hydroxylated monoclinic HfO2(-111), with 2.3 terminal OH and 2.3 bridging OH per nm², after adsorbing 3.1 HF per nm² (1.31 nm² cell) was studied in r2SCAN+rVV10 (remark: from a provisional projection), where its baseline mean ICOHP per surviving O–Hf back bond, prior to modification, surface O that goes on to bond 1 added H equals -4.49 eV and its ICOHP_avg,after of retained O–Hf back bonds for surface O coordinated by 1 added H equals -3.09 eV. Within DFT-r2SCAN, an O atom (bonded to 3 In and 1 Ga; 3.16 Å from the defect) at an O vacancy (charge +2; the missing O was bonded to 1 In, 1 Ga and 1 Zn; nearest metals Zn at 1.7 Å, In at 2.1 Å, Ga at 2.9 Å, Zn at 3.2 Å and Zn at 3.5 Å) in amorphous InGaZnO4 (cooled at 270 K/ps) (remark: such values missed their lab check; a learned potential made the glass; includes a lasting rearrangement of the glass) is found to have a ¹⁷O C_Q of 2.48 MHz and an electric-field-gradient (EFG) asymmetry η of 0.83. polar orthorhombic Hf$_{0.5}$Zr$_{0.5}$O$_2$ (space group Pca2_1) with 3.12% of the cations replaced by Al and 3.12% by Ta (mechanically free, single Hf$_{15}$Zr$_{15}$AlTaO$_{64}$ SQS, monodomain, long axis as 1, polarization as 3, sign of P taken from the fluorite reference) was studied in DFT-r2SCAN (remark: not checked against measurements), where its elastic tensor component C$_{44}$ equals 87 GPa, its elastic tensor component C$_{55}$ equals 81 GPa and its elastic tensor component C$_{66}$ equals 121 GPa. Within RPBE ΔSCF on r2SCAN+rVV10 geometries, a C atom (in a molecule with no bond to the surface; bonded to 2 H and 2 C; one of 2 alike) of intact adsorbed Ru(EtCp)2 on clean NiAl(110) slab (at a coverage of 1.08/nm²) (remark: its lab check passed, but had no case like this; the hole is probably overscreened in this small cell) is found to have a C 1s core-electron binding energy (CEBE) from E$_F$ on a scale anchored to one measured line of 285.34 eV. Within r2SCAN+rVV10, Ca-doped wurtzite Al$_{0.75}$Sc$_{0.25}$N with 6.25% cation substitution and compensating N vacancies on 2.08% of N sites (relaxed lattice parameters and positions (zero stress), one Al$_{33}$Sc$_{12}$Ca$_3$N$_{47}$ SQS, no configurational averaging) is found to have a unit-cell volume per cation site of 23.07 Å³, a c/a ratio of 1.514 and an internal parameter u averaged over the cell of 0.4036. a single platinum solute atom on a substitutional site 4.1 Å below the (111) surface of copper was studied in r2SCAN+rVV10 on rescaled rev-vdW-DF2 geometries (remark: the same calculation in rev-vdW-DF2 missed its lab check on pure metals), where its E$_f$(Pt_Cu) with respect to solid Pt and Cu equals -0.66 eV. MgAl$_2$Si$_2$ [#164] (cell and coordinates from the r²SCAN meta-GGA) was studied in DFT-PBEsol, where its (ρ₀λ)_a, constant mean free path equals 34.8 ×10⁻¹⁶ Ω m², its c-axis ρ₀λ figure of merit in the constant-mean-free-path approximation equals 38.2 ×10⁻¹⁶ Ω m² and its resistivity-mean free path product ρλ in the constant-λ approximation (from the orientationally averaged conductivity) equals 35.9 ×10⁻¹⁶ Ω m². Within harmonic transition-state theory on rev-vdW-DF2, the reaction CCCHO* → CCCO* + H* on Rh(211) (remark: this method missed its lab check on barriers) is found to have a log10 of the rate constant of the forward reaction in s⁻¹ at 200 °C of 9.6, a log10 of the rate constant of the forward reaction in s⁻¹ at 300 °C of 10.3, a log10 of the rate constant of the forward reaction in s⁻¹ at 400 °C of 10.7 and a log10 of the site-normalized backward rate constant in s⁻¹ at unit coverages, 300 °C of 5.2. Within rev-vdW-DF2//r2SCAN+rVV10, the etch step *RuO + *F → RuOF(g) (the Ru is an adatom, and takes F from the terrace) on Ru(0001) with 1.0 F per nm² on its terrace (1.01 nm² cell) (remark: not checked against measurements; a structure isn't fully relaxed) is found to have a ΔE$_{rxn}$ (to adsorbed products) of -0.34 eV and a reaction energy to the adsorbed product in its lowest form found of -0.56 eV. Within harmonic transition-state theory on RPBE//rev-vdW-DF2, C-O bond scission in adsorbed CO to give C* + O* on Al/Rh-terminated RhAl(110) is found to have a log10 of the rate constant of the forward reaction in s⁻¹ at 200 °C of -20.1, a log10 of the rate constant of the forward reaction in s⁻¹ at 300 °C of -14.5, a log10 of the rate constant of the forward reaction in s⁻¹ at 400 °C of -10.6, a log10 of the site-normalized backward rate constant in s⁻¹ at unit coverages, 300 °C of 3.6 and a log10 of the reactive uptake coefficient per gas-surface collision at T = 300 °C of -17.4. interstitial oxygen in amorphous indium gallium oxide (In:Ga = 1:5) (at a site where it rests at charge 0 as a peroxide ion, with O bonded to Ga at 1.89 Å, In at 2.19 Å, and O bonded to Ga at 1.92 Å, Ga at 1.99 Å, Fermi level at the conduction band minimum, against ½O2) was studied in DFT-HSE06 (remark: a learned potential made the glass; not checked against measurements, and a related check on crystals missed; one site in one model), where its formation energy at charge 0 equals 1.12 eV and its formation energy at charge -2 equals -1.83 eV. Within RPBE, a single Ir adatom at an A-type step on Ir(111) with 50% Ge in the edge row, at every other site (remark: the same calculation in r2SCAN+rVV10 missed its lab check on barriers; the adatom is metastable, as it's lower once it enters or rearranges the surface; it may sink or react before it hops; the added element's arrangement is assumed) is found to have a migration barrier on the upper terrace, by hopping of 0.299 eV, a migration barrier along the step bottom, by hopping of 1.007 eV, a step-descent barrier by hopping, from the upper step edge of 0.076 eV, an Ehrlich–Schwöbel barrier via hopping (saddle-point energy at the step minus that on the terrace) of -0.343 eV, an activation energy for step descent via the exchange mechanism, starting at the upper edge of 0.076 eV and an ES barrier for descent by exchange, E$_{saddle}$(step) − E$_{saddle}$(terrace) of -0.343 eV. Within PBE0-D3(BJ)//ωB97X-D3(BJ), the reaction As(SiH$_3$)$_2$(g) + e⁻ → As(SiH$_3$)⁻(g) + SiH$_3$(g) (remark: not checked against measurements) is found to have a 0 K thermochemical threshold energy of 1.11 eV. Within HSE06 + Boltzmann transport with a constant relaxation time, B33 ZrNi [#63] (at the r2SCAN equilibrium geometry, lattice constants ordered a < c < b) (remark: the same calculation in r2SCAN missed its lab check on Hall coefficients for a constant mean free path; the lattice has imaginary phonons at 295 K in one or more functionals; a component's sign depends on the scattering that is assumed) is found to have a weak-field ordinary Hall coefficient at 295 K with the magnetic field along the a axis of -5.04 ×10⁻¹⁰ m³/C, a low-field ordinary Hall constant at 295 K for a field applied along the b direction (positive if hole-like) of -0.365 ×10⁻¹⁰ m³/C, a low-field ordinary Hall coefficient R$_H$ at 295 K for B ∥ c of -3.22 ×10⁻¹⁰ m³/C and an ordinary Hall effect (OHE) coefficient averaged over orientations at 295 K (weak field, negative for electrons) of -2.88 ×10⁻¹⁰ m³/C. The etch step (*NH)(*O)2SiF + CH3F(g) → (*NH)(*O)SiF2 + *OCH3 (CH3F breaking the Si-O back bond; NH in place of one of the site's O neighbours) on α-cristobalite SiO2(101) with 4.9 single silanols per nm² (1.63 nm² cell) was studied in RPBE//r2SCAN+rVV10 (remark: r2SCAN+rVV10 missed its lab check on barriers), where its reaction barrier measured from the adsorbed initial state equals 3.62 eV, its transition-state energy relative to the separated reactants equals 3.56 eV and its reverse barrier equals 1.78 eV. An unsupported 0.85-nm-thick nanosheet with (100) faces, made of titanium nitride (TiN) [#225] (at 300 K, for charge transport in the [011] direction in a slab of 4 atomic planes) was studied in DFT-r2SCAN (remark: not checked against measurements), where its Sharvin conductance per unit width equals 13.9 G₀/nm, its specific ballistic conductance G$_b$/A equals 1.28 ×10¹⁵ S/m², its ballistic conductance per area normalized to the bulk value equals 1.01 and its (σ/τ)/(σ/τ)_bulk at equal constant τ equals 0.858.